Calculated properties

Task: estimate the PBE result for rhombohedral InBP₂ in R3m.
Answer: wavenumber of the lowest-lying optical phonon at the Brillouin zone centre (negative if imaginary) 89.55 1/cm